1. Ag in Fm-3m: GGA-PBEsol N(E) within ~0.2 eV of EF 0.262 states/eV per atom, ⟨vF⟩ 14.22 10⁵ m/s
2. HfZrTi2N4 in Cmmm, +1.5% biaxial strain in the (001) plane: GGA-PBEsol N(E) within ~0.2 eV of EF 0.436 states/eV per atom
3. Zr4CdGeC2 in P-6m2, no. 187, at the lattice parameters of Zr4ZnGeC2: PW91 N(E) within ~0.2 eV of EF 0.506 states/eV per atom
4. TaNb3VN5 in Cm, no. 8, -3.6% equibiaxial strain in (001): r²SCAN N(E) within ~0.2 eV of EF 0.104 states/eV per atom, ΔE vs. the undeformed cell 66.33 meV atom⁻¹, mean in-plane normal stress in the tension-positive convention -29.69 GPa
5. YRh2Si2 in I4/mmm, no. 139, at p = 4 GPa: PBEsol+SOC N(E) within ~0.2 eV of EF 0.435 states/eV per atom
6. Cd3STe2 in P-3m1, no. 164: optB88-vdW N(E) within ~0.2 eV of EF 0.290 states/eV per atom
7. ordered Hf0.5Ti0.5N in Pmmn, no. 59, +1.5% equibiaxial strain in (001), other strain components zero: GGA-PBEsol N(E) within ~0.2 eV of EF 0.383 states/eV per atom
8. Mo5As4 in I4/m, no. 87: GGA-PBE N(E) within ~0.2 eV of EF 0.470 states/eV per atom
9. VNbCN in R3m, no. 160, -0.8% equibiaxial strain in (0001): GGA-PBE N(E) within ~0.2 eV of EF 0.436 states/eV per atom, ⟨vF⟩ 4.542 10⁵ m/s, ΔE vs. the undeformed cell 2.388 meV atom⁻¹, mean in-plane normal stress in the tension-positive convention -4.696 GPa
10. Hg in P6/mmm, -1.6% uniaxial strain along [0001]: GGA-PBE (remark: doubtful) N(E) within ~0.2 eV of EF 0.146 states/eV per atom
11. AuAgSn3 in C2, no. 5: PBE+D3(BJ) N(E) within ~0.2 eV of EF 0.373 states/eV per atom
12. hcp Hf in P63/mmc, at 3 GPa: GGA-PBE N(E) within ~0.2 eV of EF 0.784 states/eV per atom, ⟨vF⟩ 3.639 10⁵ m/s